compound, space group, case, functional, remark, average electron effective mass [m_e], observed
zinc-blende silicon carbide, -, -, GLLB-SC, -, 0.31, electron mass = 0.31 m_e (zincblende)
In4Ga4S3Se5, P3m1, +4.5% shear strain between [1-100] and [0001], r2SCAN+D3(BJ), -, 0.16, -
CdGeO2, "Pnma, orthorhombic", -, rev-vdW-DF2, -, 0.81, -
2H delafossite copper gallium oxide, -, -, LDA, -, 0.47, -
h-boron nitride, "P63/mmc, hexagonal", "(0001) biaxial strain, ε = +2%", LDA, -, 0.50, -
SnGeO4, Pnc2, -3% biaxial strain in the (001) plane, PBEsol, -, 0.21, -
AlInO3, "Cc, monoclinic", +1.5% uniaxial strain parallel to [010], PBE, -, 0.38, -
KNaH2Te2, Pm, -, LDA+U, -, 0.27, -
SnPbO2, "P4mm, tetragonal", -2% uniaxial strain parallel to [001], PBE+D3(BJ), -, 0.25, -
ferroelectric lithium tantalate, "R3c, rhombohedral", +1% axial strain along [11-20] at fixed cross-section, LDA, -, 0.90, -
defect chalcopyrite zinc gallium selenide, -, -, PBE, -, 0.13, -
HInO2, "Pmn21, orthorhombic", -, r2SCAN, -, 0.26, -
AlGaN2, "P3m1, trigonal", -, GLLB-SC, -, 0.25, -
SnHfCa2O6, "P4/mmm, tetragonal", -, PBEsol, -, 0.32, -
Ti2AlCuO6, "R3, rhombohedral", "(0001) biaxial strain, ε = -1.5%", r2SCAN, doubtful, 3.04, -
SnSi2CO8, P-4m2, -, LDA, -, 0.77, -
Na8SeS3, "Pm-3m, cubic", -, AM05, -, 0.28, -
rock-salt sodium bromide, "Fm-3m, cubic", pressure: 1.5 GPa, rSCAN, -, 0.31, -
CsCl-type thallium iodide, -, -, MS2, -, 0.29, -
magnesium metasilicate (MgSiO3), "R3m, rhombohedral", -, rev-vdW-DF2, -, 0.29, -
Ga3InN4, "Pm, monoclinic", -, PBE, -, 0.10, -
hafnium germanate (HfGeO4), "I-4m2, tetragonal", -, PBE, -, 0.51, -
zirconium titanate (ZrTiO4), "Cmmm, orthorhombic", "(001) biaxial strain, ε = +2%", PBEsol, doubtful, 0.88, -
YGaIn2N4, "Pm, monoclinic", -, LDA, -, 0.12, -
ZnSc2SiO6, "P21/c, monoclinic", [100]–[010] shear strain: +0.75%, LDA, -, 2.10, -
Ti5SiN8, "F-43m, cubic", "(001) biaxial strain, ε = -2%", PBEsol, doubtful: the gap is so narrow that the bands may be inverted, 0.22, -
Al3InO6, "R3, rhombohedral", -, LDA, -, 0.37, -
BiLi6KO6, "R-3m, rhombohedral", -, revPBE+D3(BJ), -, 0.52, -
BiSbTe3, -, "two-dimensional crystal, in-plane εxx = εyy = -3%", PBE+D3(BJ), doubtful, 0.12, -
NbPb2ScO6, "Pmm2, orthorhombic", -, PBEsol, doubtful, 0.87, -
Zn3CdMg2O6, "P3m1, trigonal", "under biaxial strain of +3% in the (0001) plane, other dimensions fixed", PBE, -, 0.19, -
SnSiO4, F-43m, -, PBEsol, -, 0.47, -